DFT results

PET-OMAD-S (machine-learned potential) run on Sr6HfO8 in Fm-3m (remark: without LO-TO splitting) finished: highest phonon wavenumber at q = 0 (without LO–TO splitting) = 567 1/cm